Compound, Symmetry, Theory, Remark, Electron effective mass [m_e]
Be3Cd2S7Zn2, "R3m, #160", GGA-PBEsol, -, 0.26
Mg2CdZnSe4, I-42m, r2SCAN+D3(BJ), -, 0.17
YScF6, Fm-3m, HSE, doubtful, 1.80
AlAuCd2S4, "I-42m, #121", r²SCAN, -, 0.17
AlB2Ga2P5, "Imm2, #44", r²SCAN, -, 0.35
BaSrZnTeO6, F-43m, r²SCAN, -, 0.25
LiRhSbY, "F-43m, #216", TM, -, 0.42
O6PbSSr, "P312, #149", TASK, -, 0.61
Sc2InAuO6, P-1, r2SCAN+D3(BJ), -, 2.23
MgHfF6, C2/m, rev-vdW-DF2, -, 0.58
CrSe4Te2W2, "P3m1, #156", mTASK, not the ground state; doubtful, 1.63
MgMoO4, "C2/c, #15", AM05, -, 4.18
ordered Sc0.8In0.2N, "Immm, #71", r²SCAN, -, 0.34
BaCaPd2O6, Amm2, mBEEF, doubtful, 1.25
ordered PbS0.75Se0.25, "Pmmm, #47", MS-PBEl, doubtful, 0.17
As4Pb2SiSn, "I-4, #82", HISS, -, 0.31
AuBa2O6Y, "Fm-3m, #225", r²SCAN, doubtful, 0.50
InMg2NaS2Se2, "Fmm2, #42", r²SCAN, -, 0.27
Mg2P4PbSi, "I-4, #82", HSE, -, 0.36
Ag2MgSe4Sn, "I-42m, #121", r2SCAN+rVV10, -, 0.10
CaHgF4, P4/mmm, BLYP, -, 0.51
SSiTe, "I2_12_12_1, #24", r²SCAN, -, 0.55
Na4BaAs2, R-3m, SG4, -, 0.08
Cd2S3SeZn2, "P3m1, #156", MS1, -, 0.16